Calculated properties

[DFT (r2SCAN)] Zn2SnO4 (P4122) with Ga on 6.25% of the Zn sites (1.5×10²¹ cm⁻³), periodic array of neutral dopants, site beside 6 O, at the undoped r2SCAN lattice, a competing form, moved to the site beside 4 O, site symmetry 2 (remark: not checked against measurements): ΔE with respect to the energetically preferred structure of site symmetry 2 = 0.25 eV, mean Ga nearest-neighbour bond length = 1.894 angstrom, shortest Ga nearest-neighbor distance = 1.880 angstrom, max. Ga NN distance = 1.909 angstrom, off-site displacement of the gallium atom = 0.02 angstrom
[DFT (r2SCAN)] In₂O₃ (Ia-3) doped with cerium to 9.5×10²⁰ cm⁻³ (3.12% of the indium sites), periodic array of neutral dopants, site beside 6 O, at the undoped r2SCAN lattice, a competing form, moved to the site beside 6 O, site symmetry -3 (remark: not checked against measurements): ΔE with respect to the energetically preferred structure of site symmetry 2 = 0.05 eV, mean Ce nearest-neighbour bond length = 2.295 angstrom, off-site displacement of the cerium atom = 0.00 angstrom, total magnetic moment per dopant = 0.50 μ_B